DFT results

According to PBEsol0, Al5InSb6 in P31m has a mixing enthalpy with respect to P63mc InSb and P63mc AlSb of 0.715 meV atom⁻¹.